When clinopyroxene NaFeGe2O6(001) surface (10.5-Å-thick slab) is calculated with hybrid DFT (HSE06) (remark: not the ground state), the highest spin moment of any atom is 4.098 Bohr magnetons.
We ran EAM (force field) on orthorhombic Fe4PdNi5 [Pmmm, #47] and found that its cell volume per atom is 11.7 Å³ per atom.